We ran HSE06 on a neutral Co vacancy defect (Vac_Co) in Bi2CoTi4 in C2/c, no. 15 (vs. pure elements, 28 atoms/cell) (remark: doubtful: it includes the strain energy of another functional's geometry) and found that its energy of formation is 2.41 eV.
When a neutral interstitial O atom (O_i) in Cu2Au4Sr3 in C2/m, no. 12 (vs. pure elements, 27 atoms/cell) is calculated with r2SCAN, the energy of formation is -3.01 eV.
When a neutral Pt vacancy defect (Vac_Pt) in ZnPtRhHf in I-4m2, no. 119 (vs. pure elements, 32 atoms/cell) is calculated with HSE06 (remark: doubtful: it includes the strain energy of another functional's geometry), the energy of formation is 3.36 eV.
We ran r2SCAN on a neutral As-on-Se antisite defect (As_Se) (site 1 of 2) in AuY4AsSe2 in P2/m, no. 10 (vs. pure elements, 32 atoms/cell) and found that its energy of formation is 0.69 eV.
We ran HSE06 on a neutral Mo-on-Nb antisite in Nb3Mo5 in Im-3m (32-atom cell, Nb-rich) (remark: doubtful: it includes the strain energy of another functional's geometry) and found that its energy of formation is 0.47 eV.
When a neutral N vacancy defect (Vac_N) in Ga3NAs2 in Pmm2, no. 25 (vs. pure elements, 24 atoms/cell) is calculated with HSE06 (remark: doubtful: it includes the strain energy of another functional's geometry), the energy of formation is 1.46 eV.
When a neutral Mn vacancy defect (Vac_Mn) in MnSr2AsO6 in I4/m, no. 87 (vs. pure elements, 40 atoms/cell) is calculated with r2SCAN, the energy of formation is 4.90 eV.
We ran MS0 on neutral interstitial Bi (Bi_i) in Bi2Ca2RbCs in P4mm, no. 99 (vs. pure elements, 24 atoms/cell) (remark: doubtful: it includes the strain energy of another functional's geometry) and found that its energy of formation is 1.11 eV.
We ran vdW-DF2 on a neutral He interstitial in BaCoS2O8 in C2/m (36-atom cell, from the pure elements) (remark: doubtful: it includes the strain energy of another functional's geometry) and found that its energy of formation is 0.17 eV.
When a neutral O vacancy defect (Vac_O) in Gd2CaO4 in Fd-3m, no. 227 (vs. pure elements, 28 atoms/cell) is calculated with r2SCAN, the energy of formation is 6.87 eV.
We ran LDA on a neutral Ge vacancy in GeSi7 in P-4m2 (64-atom cell, Ge-rich) (remark: doubtful: it includes the strain energy of another functional's geometry) and found that its energy of formation is 3.87 eV.
We ran r2SCAN on a neutral Al-on-Fe antisite defect (Al_Fe) (site 4 of 4) in AlFe8Nb2Ta in P3m1, no. 156 (vs. pure elements, 36 atoms/cell) and found that its energy of formation is -0.38 eV.
We ran PBEsol on neutral interstitial Zr (Zr_i) in GaZr2 in P63/mmc, no. 194 (36-atom supercell, Ga-rich conditions) and found that its energy of formation is 5.28 eV.
We ran MS1 on neutral interstitial In (In_i) in InHf4Te8 in R-3m, no. 166 (vs. pure elements, 26 atoms/cell) (remark: doubtful: it includes the strain energy of another functional's geometry) and found that its energy of formation is 0.52 eV.
We ran PBEsol on a neutral interstitial H atom (H_i) in Au3Pd in Pmm2, no. 25 (32-atom supercell, Pd-rich conditions) and found that its energy of formation is 0.01 eV.
When a neutral Hg-on-Ba antisite defect (Hg_Ba) in CuBa2HgO4 in P4/mmm, no. 123 (vs. pure elements, 32 atoms/cell) is calculated with vdW-DF-cx (remark: doubtful: it includes the strain energy of another functional's geometry), the energy of formation is 6.39 eV.
When a neutral Br vacancy defect (Va_Br) (1-fold site) in VS2N3Br2 in P-1, no. 2 (vs. pure elements, 32 atoms/cell) is calculated with r2SCAN+D3(BJ), the energy of formation is 1.44 eV.
We ran PBEsol on a neutral Ca-on-Pd antisite defect (Ca_Pd) (site 1 of 4) in Pd8Ca3Ba in P3m1, no. 156 (vs. pure elements, 36 atoms/cell) and found that its energy of formation is 0.50 eV.
When a neutral O interstitial in WMo3C2 in P2 (24-atom cell, from the pure elements) is calculated with HSE06 (remark: doubtful: it includes the strain energy of another functional's geometry), the energy of formation is 0.33 eV.
We ran PET-MAD-S 1.6 (machine-learned potential) on neutral interstitial Y (Y_i) in ZrYAs in I4/mmm, no. 139 (vs. pure elements, 30 atoms/cell) and found that its energy of formation is 4.92 eV.
We ran HSE06 on a neutral V vacancy in Nb7V in I4/mmm (32-atom cell, V-rich) (remark: doubtful: it includes the strain energy of another functional's geometry) and found that its energy of formation is 2.78 eV.
We ran PBEsol on a neutral H vacancy defect (Vac_H) (site 1 of 2) in K4H3Cl in Cmmm, no. 65 (vs. pure elements, 48 atoms/cell) and found that its energy of formation is 1.05 eV.
We ran PET-OMAD-S (machine-learned potential) on a neutral Ba vacancy (site 1 of 2) in Ba3YHf2O9 in P-3m1 (30-atom cell, from the pure elements) and found that its energy of formation is 9.09 eV.
We ran rVV10 on a neutral Mn-on-I antisite defect (Mn_I) in Mn2GeI6 in P-31m, no. 162 (vs. pure elements, 27 atoms/cell) (remark: not the ground state) and found that its energy of formation is 3.62 eV.
We ran SevenNet-l3i5 (machine-learned potential) on a neutral Ni vacancy defect (Vac_Ni) in NiRhBa2 in R3m, no. 160 (vs. pure elements, 28 atoms/cell) and found that its energy of formation is 0.03 eV.
We ran r2SCAN+D3(BJ)-ATM on a neutral Zn vacancy defect (Vac_Zn) (5-fold site) in GaZn3Ca2Ge4 in P-4m2, no. 115 (vs. pure elements, 30 atoms/cell) and found that its energy of formation is 0.40 eV.
We ran r2SCAN on a neutral Cd vacancy (site 1 of 2) in MgCd2ZnS4 in R3m (32-atom cell, from the pure elements) and found that its energy of formation is 4.53 eV.
We ran PBEsol on a neutral O vacancy defect (Vac_O) (3-fold site) in ZrLaBa2O6 in C2/m, no. 12 (vs. pure elements, 30 atoms/cell) and found that its energy of formation is -0.09 eV.
When a neutral Sb vacancy defect (Vac_Sb) in Zr4Sb2AsP in P-3m1, no. 164 (vs. pure elements, 32 atoms/cell) is calculated with r2SCAN, the energy of formation is 3.54 eV.
When a neutral H interstitial in Sr3Ag2In9 in C2/m (28-atom cell, from the pure elements) is calculated with PET-OMAD-S (machine-learned potential), the energy of formation is 0.21 eV.
We ran r2SCAN+SOC on a neutral Si vacancy defect (Vac_Si) (site 2 of 3) in Sn3Ge2Si3 in P3m1, no. 156 (vs. pure elements, 32 atoms/cell) (remark: doubtful: it includes the strain energy of another functional's geometry) and found that its energy of formation is 1.33 eV.
We ran SCAN+rVV10 on a neutral Ba vacancy defect (Vac_Ba) in BaTeI in C2/m, no. 12 (vs. pure elements, 30 atoms/cell) (remark: doubtful: it includes the strain energy of another functional's geometry) and found that its energy of formation is 5.75 eV.